Simulation summary

With r²SCAN+rVV10 on r²SCAN geometries, we obtain for interstitially incorporated Ti in amorphous LaAlO$_3$ (mean over cells' lowest sites) (remark: not checked against measurements; a learned potential made the glass; charge or spin leaves the guest in some cells; inside a band) a transition level above valence band (+1/0) of 4.29 eV.
Calculations on In-site Cd in cubic In$_2$O$_3$ (charge +1, spin 1, on the In site with 6 O at a mean 2.19 Å, about C2 symmetry, nucleus: O with 3 In at 2.16 to 2.19 Å and 1 Cd at 2.25 Å, 2.84 Å from the atom with the most spin, mean of 2 alike) with r²SCAN on HSE06 geometries (remark: a lower, rearranged state exists; in a test radical the isotropic part was over 25% off the all-electron value) yield an isotropic ¹⁷O hyperfine coupling a of -8.88 MHz and an axial ¹⁷O hyperfine coupling b (A∥ = a + 2b) of -11.4 MHz.
Calculations on Bi on Zn's site in wurtzite ZnO (P63mc) (net spin 1 μB at charge +2 and 0 μB at charge +1) with HISS (remark: from an extrapolated curve; such barriers missed their lab check, and real ones can be far lower) yield a classical capture barrier from the configuration-coordinate curves (electron capture at charge +2) of 1.01 eV.
Calculations on the band of the Si-N stretch of NH bonded to Mo and Si (mixed with the Si-N stretch of NH2 bonded to Si; Mo-N stretch of NH bonded to Mo and Si; one mode per cell) at the reacting site after the step N-H* + Mo(NtBu)2(NMe2)2 → N-Mo(NtBu)2(NMe2)* + HNMe2 on β-Si$_3$N$_4$(0001) with surface densities of 6.0 nm⁻² for NH$_2$ and 6.0 nm⁻² for NH (1.5 nm² cell) with r²SCAN+rVV10 (remark: such values missed their lab check in r2SCAN+rVV10; the product may have lower forms) yield a harmonic wavenumber of 883 cm-1.
With r²SCAN+rVV10//rev-vdW-DF2, we obtain for the reaction TiCp2* + H* → Ti(Cp)* + CpH* on Si-terminated TiSi(210) (axes b < c < a) (remark: this method puts whole depositions too far uphill; the surface itself rearranges) a reaction energy (each species adsorbed separately) of 0.47 eV.
With rev-vdW-DF2, we obtain for the band of the O-H stretch of hydrogen-bonded OH bonded to Ga and In (one mode per cell) at the reacting site after the step O-H* + HfCl4 → O-HfCl3* + HCl on amorphous InGaZnO$_4$ with 6.9 OH/nm² (1.2 nm² cell) (remark: not checked against measurements; one small patch, and a learned potential made the glass; the product may have lower forms) an infrared intensity (per cell, field normal to the surface) of 15 km/mol.
Calculations on the attack of OH⁻ on SiF$_3$-OTi(OH)$_3$ (a cluster representing titanium silicate) that breaks the Si–O bond in water (3 further explicit waters, etchant at 1 mol/L, associative path) with ωB97M-V/SMD//B3LYP-D4 (remark: this method missed its lab check; includes the metal's uptake of water; the metal may hold too few waters; forms with a further bridge, which can be much lower, were left out) yield an electronic energy of the third intermediate relative to the separated reactants (adduct) of -145.5 kJ/mol, an electronic energy of the fourth transition state relative to the separated reactants (Si-O breaks) of -116.7 kJ/mol and an electronic energy of the product complex relative to the separated reactants of -142.6 kJ/mol.
Calculations on N on O's site near the interface of amorphous Al2O3 on amorphous InGaZnO4 (0.4 Å into the amorphous Al2O3 from interface 2, at a site bonded to 2 Al + 2 In) with HSE06 (remark: one site in one model; includes a wider rearrangement of the stack; this method missed its lab check; includes rebonding) yield a mass-weighted displacement ΔQ between the charge states (+2/-1) of 20.9 amu^½ Å.
Calculations on F-43m BP containing 6.7×10²⁰ cm⁻³ of Sn_B defects (1.56% of B sites) (periodic array of neutral dopants, at the undoped r2SCAN lattice, no spin-orbit coupling) with HSE06 on r²SCAN geometries (remark: this method missed its lab check) yield a Fermi level above the valence band edge of 2.046 eV, an optical effective mass of the electrons of 0.370 m_e and a unscreened plasma energy of 1.58 eV.
With BEEF-vdW on rev-vdW-DF2 geometries, we obtain for an ordered monolayer of C6H6O (R-OH → RO* + ½ H2, R = phenyl) on bare Ir(111) (remark: this kind of calculation missed its lab check; at one density or more, a ring has leant over, and binds through its carbons) a packing density with the lowest energy per molecule (out of 3.93, 4.49 and 5.24) of 3.93 molecules/nm².
With r2SCAN, we obtain for Ti on Al's site in wurtzite AlN (P63mc) (net spin 1 μB at charge 0 and 2 μB at charge -1) (remark: this method missed its lab check) a transition level above valence band (0/-1) of 4.38 eV and a transition level below conduction band (0/-1) of 0.52 eV.
With r²SCAN+rVV10, we obtain for a Ge DB (Ge_2Si back-bonded) near SiO$_2$/relaxed Si$_{0.25}$Ge$_{0.75}$(001) (0.5 Å into the Si0.25Ge0.75 from interface 2, total charge 0, reaction: Ge• + HCl → Ge-Cl + H) (remark: one path at one site in one model; the released atom ends up bonded, not free; the reactants have a lower arrangement; not checked against measurements) a reaction energy (final less initial state) of -0.83 eV.
With PBEsol, we obtain for the band of the umbrella of CH3 bonded to O (2 modes per cell) at the reacting site after the step O-Hf(OMe)3* + H2O → O-Hf(OH)(OMe)2* + MeOH (earlier: Hf(OMe)4 monomer binds at O-H and loses OMe as MeOH) on α-cristobalite SiO$_2$(101) slab bearing 4.9 single silanols (≡Si-OH) per square nanometer of surface (1.6 nm² cell) (remark: such values missed their lab check in r2SCAN+rVV10; the product may have lower forms) a harmonic wavenumber (intensity-weighted mean) of 1409 cm-1.
With r²SCAN+rVV10, we obtain for Ba,Ta-codoped polar orthorhombic HfO$_2$ (Pca2₁) with 3.12% Ba and 6.25% Ta on the cation sites (stress-free, one quasi-random Hf29Ta2BaO64 cell) a volume per cation site of 33.48 Å³ and a mean polar displacement of the anions from their fluorite sites of 0.291 Å.
Calculations on Ca diffusion via vacancies in Al (Fm-3m) (on Al's site, paired with a vacancy of Al) with optB86b-vdW on r²SCAN geometries (remark: not checked against measurements) yield a migration barrier (in all three dimensions) of 0.51 eV, a top of the highest hop in which the guest moves (above the lowest guest-vacancy pair) of 0.16 eV and a solute-vacancy binding energy (positive if they attract) of 0.17 eV.
Calculations on the surface reaction SiH$_3$N(CH$_3$)$_2$(ads) → SiH$_2$N(CH$_3$)$_2$(ads) + H(ads) on Ni/Si-terminated NiSi(111) initially covered with CO at 8.6 per nm² (1.16 nm² cell) with r²SCAN+rVV10//rev-vdW-DF2 (remark: the same calculation in rev-vdW-DF2 missed its lab check on clean surfaces' barriers; the barrier may be too high, as the path starts above the reactants' lowest state; the surface itself rearranges; the layer rearranges into a higher form than its reference, and a lower one may exist) yield an energy of the transition state relative to the gas-phase reactant of 0.49 eV.